DFT results

A surface Zr atom (bonded to 6 O, and to Cl of the adsorbate; 0.8 Å below the adsorbate-free surface's top heavy atom; one of 3 alike) beside the adsorbed product of the step SiCl3* → SiCl2* + Cl* (earlier: Si2Cl6 dissociates at its bond to SiCl3; SiCl3 = trichlorosilyl) on bare monoclinic ZrO2(-111) (coverage 0.75 per nm²) was studied in HSE06 ΔSCF on r2SCAN+rVV10 geometries (remark: its lab check passed, but had no case like this; its calibration, in a metal, may not carry over; the product may have lower forms; less sure for a transition metal in a compound), where its Zr 3d5/2 binding energy (referenced to the vacuum level of the adsorbate-free surface, calibrated to one measured line) equals 186.64 eV.